| Compound | Symmetry | Functional | Permittivity at 633 nm (ε1) | Permittivity at 633 nm (ε2) |
|---|---|---|---|---|
| Sc4NiAl12 | Im-3m | r²SCAN | -0.38 | 29 |